An N atom (bonded to 2 H and C, and to Si of the surface) of intact adsorbed MeNH2 on bare NiSi(010), in the setting Pnma, whose b is the shortest axis (coverage 0.89 per nm²) was studied in r²SCAN on r²SCAN+rVV10 geometries (remark: the thin slab distorts; the surface is metastable, as it has a lower form), where its net Bader charge of the nitrogen atom in the ground state equals -1.44 e, its Q_Bader of N (final state, incl. core-hole charge) equals -1.47 e and its increase in the adsorbate's Bader electron population with the core hole (an overestimate of the charge transfer) equals 0.43.
Within r²SCAN on r²SCAN+rVV10 geometries, an N atom (bonded to 2 C and Hf, and to Si of the surface) of intact adsorbed Hf(NMe2)4 on F- and NH-terminated amorphous Si3N4 (4.3 and 4.3 per nm², respectively) (coverage 0.86 per nm²) (remark: one small patch, and a learned potential made the glass; the surface is metastable, as it has a lower form) is found to have a net Bader charge of the nitrogen atom in the ground state of -1.42 e, a Q_Bader of N (final state, incl. core-hole charge) of -1.28 e and an increase in the adsorbate's Bader electron population with the core hole (an overestimate of the charge transfer) of 0.16.
An N atom (bonded to 2 C and Hf; one of 2 alike) of intact adsorbed HfCp(NMe2)3 on clean W(110) surface (coverage 0.88 per nm²) was studied in r²SCAN on r²SCAN+rVV10 geometries (remark: partly dissociated, with a bond stretched by over 18%), where its net Bader charge of the nitrogen atom in the ground state equals -1.28 e, its Q_Bader of N (final state, incl. core-hole charge) equals -1.19 e, its increase in the adsorbate's Bader electron population with the core hole (an overestimate of the charge transfer) equals 0.70 and its difference between the highest and lowest initial-state N 1s shifts of like atoms equals 0.06 eV.
Within r²SCAN on r²SCAN+rVV10 geometries, an N atom (in C9H24HfN3; bonded to 2 C and Hf; one of 2 alike) of the adsorbed product of the step O-H* + Hf(NEtMe)4 → O-Hf(NEtMe)3* + HNEtMe on hydroxylated m-ZrO2(-111) termination (per nm²: 2.3 terminal OH, 2.3 μ-OH, 2.3 H2O) (coverage 0.75 per nm²) (remark: the product may have lower forms) is found to have a net Bader charge of the nitrogen atom in the ground state of -1.28 e, a Q_Bader of N (final state, incl. core-hole charge) of -1.20 e, an increase in the adsorbate's Bader electron population with the core hole (an overestimate of the charge transfer) of 0.17 and a difference between the highest and lowest initial-state N 1s shifts of like atoms of 0.13 eV.
Within r²SCAN on r²SCAN+rVV10 geometries, a surface N atom (bonded to H and 3 Ga; level with the adsorbate-free surface's top heavy atom) beside reacted HCl (split into Cl (on Ga) and H (on N)) on clean GaN(10-10) (coverage 1.01 per nm²) (remark: other products may be lower) is found to have a net Bader charge of the nitrogen atom in the ground state of -1.50 e and a Q_Bader of N (final state, incl. core-hole charge) of -1.32 e.
Within r2SCAN, a defect pair of titanium at the hafnium position and a nitrogen interstitial in monoclinic HfO2 (charge +1, atom: N with 2 O at 1.44 to 1.48 Å, 1 Ti at 2.01 Å and 2 Hf at 2.64 to 2.94 Å, part of the defect) is found to have a net Bader charge on N in the ground state of -0.07 e.
An N atom (bonded to 2 C, and to Al of the surface) of intact adsorbed pyridine on bare amorphous Al2O3 (coverage 0.90 per nm²) was studied in r²SCAN on r²SCAN+rVV10 geometries (remark: one small patch, and a learned potential made the glass; a bond of the surface opens; less sure, as electrons probably drifted into a level that the hole pulls down), where its Q_Bader of N (final state, incl. core-hole charge) equals -1.28 e and its increase in the adsorbate's Bader electron population with the core hole (an overestimate of the charge transfer) equals 0.21.
Within r²SCAN on r²SCAN+rVV10 geometries, an N atom (bonded to 2 C and Hf, and to Ir of the surface; one of 2 alike) of intact adsorbed HfCp(NMe2)3 on clean Ir(111) surface (coverage 0.98 per nm²) (remark: partly dissociated, with a bond stretched by over 18%) is found to have a net Bader charge of the nitrogen atom in the ground state of -1.15 e, a Q_Bader of N (final state, incl. core-hole charge) of -1.16 e, an increase in the adsorbate's Bader electron population with the core hole (an overestimate of the charge transfer) of 0.73 and a difference between the highest and lowest initial-state N 1s shifts of like atoms of 0.08 eV.
Within r2SCAN, an N atom (bonded to 4 Ta at 2.02 to 2.15 Å; 2.7 Å from the defect's centre; 0.4 Å into the electrode from the electrode's outer plane) at interstitial N (1.6 Å into the amorphous HfO2 from the electrode's outer plane) in a stack of a-HfO2 between two TaN(001) contacts (4.8 extra O/nm²) (remark: one small model of the interface; the stack has a lower, rebuilt form; includes a wider rearrangement of the stack) is found to have a ground-state net Bader charge on the nitrogen atom of -1.65 e.
Within r2SCAN, a defect pair of hafnium at the aluminum position and nitrogen at the oxygen position in rhombohedral LaAlO3 [R-3c] (charge +2, atom: N with 1 O at 1.55 Å, 1 Al at 1.91 Å, 1 Hf at 2.13 Å and 4 La at 2.48 to 3.31 Å, part of the defect) is found to have a net Bader charge on N in the ground state of -1.14 e.